Simulation summary

[r²SCAN] hexagonal Mg3Ir intermetallic [No. 194]: calculated band-gap energy = 0.00 eV
[r²SCAN] TiFeNiAl [P4/nmm]: mass density = 6.42 g/cm^3, ΔE vs. competing phases = -37 meV atom⁻¹, cohesive energy = 4.92 eV per atom, density of states at the Fermi energy = 0.34 per eV per atom
[r²SCAN+U] ZnCrVO5 [C2/c]: magnetic moment = 0.00 μB/atom
[r²SCAN+U] RbCr(SO4)2 [P-3]: mass density = 3.27 g/cm^3
[r²SCAN+U] trigonal nickel oxide (Ni19O20) [No. 164]: average volume per atom = 9.5 A^3/atom
[r²SCAN] Mn3GaC [Pm-3m]: formation enthalpy = -0.16 eV per atom
[GGA-PBE] orthorhombic mercury selenide (HgSe) [No. 62]: formation enthalpy = -0.17 eV per atom [measured: HgSe (α, F-43m): formation enthalpy -60 kJ/mol (298.15 K, third-law evaluation, gas flow vapour pressure)]
[r²SCAN] rhombohedral lanthanum chloride (LaCl) [No. 166]: magnetic moment = 0.47 μB/atom
[r²SCAN] cubic HfVCo2 intermetallic [No. 225]: mass density = 10.29 g/cm^3, ΔE vs. competing phases = 62 meV atom⁻¹, cohesive energy = 5.34 eV per atom, density of states at the Fermi energy = 0.46 per eV per atom
[r²SCAN] monoclinic sodium lanthanum titanium oxide (Na2LaTiO4) [No. 13]: maximum magnetic moment on an individual atom = 0.63 μ_B, saturation magnetic polarisation Js = 0.00 T
[r²SCAN+U] orthorhombic Cr2ClF5 [No. 31]: maximum magnetic moment on an individual atom = 2.41 μ_B, saturation magnetic polarisation Js = 0.00 T, energy of the lowest non-ferromagnetic order relative to the ferromagnetic state = -21 meV per magnetic atom
[r²SCAN] tetragonal actinium manganese arsenide (AcMnAs2) [No. 129]: magnetic moment = 0.00 μB/atom